DFT results

| Formula | Symmetry | System | Theory | Result | experimental value |
|---|---|---|---|---|---|
| TiNiLi₂S₄ | P2/m | under uniaxial strain of -2% in the [001] direction | DFT (PBEsol) | average volume per atom 15.0 Å³ per atom | - |
| PTaF₈ | Cmmm | in the unit cell of AsTaF₈ | PBE0@PBE | calculated Eg^dir 4.847 eV | - |
| NiPdCuFe | Pmm2 | - | EAM (force field) | Hill-averaged shear modulus GH 41.75 GPa; VRH Young's modulus 114.0 GPa; Poisson's ratio (Hill) 0.365; longitudinal wave velocity of the polycrystalline aggregate 4.564 km s⁻¹; polycrystalline transverse sound velocity 2.102 km s⁻¹; ΘD (elastic) 303.8 K | - |
| Mo₂WTaSe₈ | Pmm2 | -2.4% equibiaxial strain in (010) | PBE+D3(BJ) | average volume per atom 19.3 Å³ per atom | - |
| ordered AlP₀.₅Sb₀.₅ | P3m1 | - | RPBE | ΔHf -0.33 eV per atom | - |
| In₂B₂SbP₃ | Fmm2 | - | DFT (PBEsol) | average volume per atom 19.1 Å³ per atom | - |
| SnCd₆AlZr₁₀ | P3̄1m | - | r2SCAN meta-GGA | average volume per atom 21.8 Å³ per atom | - |
| rock-salt CaTe | Fm3̄m | - | DFT (PBEsol) | density 4.456 g/cm³; average distance from each atom to its closest neighbor 3.150 Å; cell parameter a 6.299 Å; avg. NN distance at the Ca site (6 neighbors) 3.150 Å | density = 4.33 g/cm³ (B1), a = 6.34 Å (rock-salt, 298 K) |